[r2SCAN] NbCrN (niobium chromium nitride) (#129): DOS near EF (about ±0.2 eV) = 0.362 states/eV per atom
[OFR2] ScAu2Sn intermetallic (#123): DOS near EF (about ±0.2 eV) = 0.523 states/eV per atom, average band velocity magnitude at EF = 6.803 10⁵ m/s
[r2SCAN] Ti5In intermetallic (#123): DOS near EF (about ±0.2 eV) = 1.140 states/eV per atom, polarization-averaged intraband plasma energy = 3.089 eV, unscreened plasma energy in the basal plane = 3.691 eV, unscreened plasma frequency along c = 1.180 eV, bulk resistivity × MFP, directional mean = 14.47 10⁻¹⁶ Ω m², ab-plane ρ × λ = 10.14 10⁻¹⁶ Ω m²
[mBEEF] YZrIr2Al (I-4m2), +2.4% uniaxial strain along [001]: DOS near EF (about ±0.2 eV) = 0.678 states/eV per atom, tension-positive uniaxial stress = 3.408 GPa
[PBEsol] BaPdGa intermetallic (#187): DOS near EF (about ±0.2 eV) = 0.789 states/eV per atom, average band velocity magnitude at EF = 4.407 10⁵ m/s, isotropic shear modulus μ (Hill approximation) = 8.48 GPa, VRH Young's modulus = 24.13 GPa, elastic constant C11 = 79.35 GPa, elastic constant C12 = 70.56 GPa
[LDA] AlScZr2 intermetallic (#99): DOS near EF (about ±0.2 eV) = 0.940 states/eV per atom, average band velocity magnitude at EF = 2.974 10⁵ m/s
[PBEsol] ScHfSn intermetallic (#129): DOS near EF (about ±0.2 eV) = 0.685 states/eV per atom, polarization-averaged intraband plasma energy = 3.004 eV, unscreened plasma energy in the basal plane = 3.476 eV, unscreened plasma frequency along c = 1.705 eV, bulk resistivity × MFP, directional mean = 19.17 10⁻¹⁶ Ω m², ab-plane ρ × λ = 14.61 10⁻¹⁶ Ω m²
[PBEsol] Fe5Ga intermetallic (#65), biaxial ε∥ = +1.6%, (001) plane: DOS near EF (about ±0.2 eV) = 0.927 states/eV per atom, spin polarisation near the Fermi level = -13.73 %, highest spin magnetic moment among all atomic sites = 2.358 μB, elastic strain energy = 2.651 meV atom⁻¹, average in-plane stress (tensile positive) = 2.153 GPa
[r2SCAN+rVV10] Ni4MgSb (nickel magnesium antimonide) (#12), at the lattice parameters of Ni4ZnSb: DOS near EF (about ±0.2 eV) = 0.600 states/eV per atom
[OFR2] B19 VPt: DOS near EF (about ±0.2 eV) = 0.969 states/eV per atom, average band velocity magnitude at EF = 3.297 10⁵ m/s
[EV93] Ca3Mg3Zn2 intermetallic (#189): DOS near EF (about ±0.2 eV) = 0.714 states/eV per atom
[HSE06+D3(BJ)] 1T-VTe2 (P-3m1), +2.25% shear strain between [1-100] and [11-20]: DOS near EF (about ±0.2 eV) = 0.270 states/eV per atom, spin polarisation near the Fermi level = 48.08 %, highest spin magnetic moment among all atomic sites = 1.652 μB, elastic strain energy = -6.375 meV atom⁻¹, tangential stress = -1.133 GPa